Computed values

Compound  Symmetry  System  Functional  Remark  Result
Li5NBr2  Immm, orthorhombic  (010)-oriented surface, 14.9 Å film  HISS  -  electron affinity 1.47 eV
Ru2IrNiAl4  R-3m, rhombohedral  neutral Al vacancy defect (14-fold site), 32-atom cell  BLYP  -  density of states N(E) averaged over approximately EF ± 0.4 eV 0.347 states/eV per atom
PdPb2  I4/mcm  -  PBEsol  -  density of states N(E) averaged over approximately EF ± 0.2 eV 0.489 states/eV per atom
Ca2Ni3AgSb4  P-4m2, tetragonal  Pt at the Ag position, 1 in 4  PET-MAD-S 1.6 (machine-learned potential)  -  energy of substitution -1.02 eV
Y8Ru  P-62m, hexagonal  neutral B interstitial defect, 27-atom cell, Y-rich  r²SCAN  -  formation energy 0.17 eV
Co8Al  I4/mmm  (110) surface, 10.5 Å film  HSE06  -  density of states N(E) averaged over approximately EF ± 0.2 eV 0.228 states/eV per atom; spin polarization near EF 0.61 %; maximum local spin moment 2.039 μ_B
β-TaNO  P21/c  La substituting for Ta, 1 in 8  N12  doubtful: it includes the strain energy of another functional's geometry  energy of substitution 2.13 eV
hafnium disulfide  -  Ti at the Hf position in a sheet, 11.1% Ti  PBEsol  -  calculated widest gap in the density of states around EF 0.854 eV; calculated occupied-unoccupied gap 0.854 eV
YAuSi  Pnma, orthorhombic  (001)-oriented surface, 7.7 Å film  SevenNet-0 (machine-learned potential)  -  E_surf 1.22 J/m^2
TiSn3S4Te4  C2  V substituting for Sn (next to 2 S and 4 Te), 1 in 6  rev-vdW-DF2  -  density of states N(E) averaged over approximately EF ± 0.4 eV 0.426 states/eV per atom
Mg3Si2  P4/mbm, tetragonal  Ge at the Si position, 1 in 16  r²SCAN  -  a-axis lattice constant 6.891 Å; unit-cell parameter c 4.019 Å; mean dopant–nearest-neighbour distance 2.388 Å; relative change in mean atomic volume 0.251 %
TiAg4  C2/m, monoclinic  W at the Ti position, 1 in 6  HLE17  -  density of states N(E) averaged over approximately EF ± 0.4 eV 0.876 states/eV per atom
W2TiMoSi4  Pmm2, orthorhombic  -  vdW-DF-cx  -  density of states N(E) averaged over approximately EF ± 0.4 eV 0.518 states/eV per atom
IrAl6Si2  P-62m, hexagonal  (10-10)-oriented surface, 11.5 Å film  r2SCAN+SOC  -  density of states N(E) averaged over approximately EF ± 0.2 eV 0.226 states/eV per atom
MoCu4  I4/mmm, tetragonal  (110)-oriented surface, 5.4 Å film  SG4  doubtful: it includes the strain energy of another functional's geometry  E_surf 2.32 J/m^2
AgCuNiSn  P21/m  (010) surface, 6.5 Å film  PBEsol  -  E_surf 1.14 J/m^2
Pt7ZnSi2  I4/mmm, tetragonal  (100)-oriented surface, 5.9 Å film  PBEsol  -  E_surf 1.97 J/m^2
ordered Zr0.25Ti0.75Te2  R-3m, rhombohedral  2D slab, 3 layers  r2SCAN+D3(BJ)  doubtful  density of states N(E) averaged over approximately EF ± 0.2 eV 0.300 states/eV per atom
GaAl4NAs4  Cm, monoclinic  Se at the As position (site 1 of 4), 1 in 20  r²SCAN  -  energy of substitution 0.04 eV
La2CuSn6  Amm2  (010) surface, 6.7 Å film  HSE06  -  WF 4.01 eV
Y5Pd4In  P4/mmm  (101) surface, 6.9 Å film  r²SCAN  -  WF 3.81 eV
ordered BaAg2SnSe0.5S2.5Te  P1, triclinic  -  PBEsol  -  electron effective mass 0.27 m_e
six-layer hexagonal barium ruthenate  -  Sn at the Ru position (site 2 of 2), 1 in 6  r²SCAN  -  energy of substitution -1.31 eV
L12 DyAl3  -  (111)-oriented surface, 9.7 Å film  PBEsol  -  E_surf 1.46 J/m^2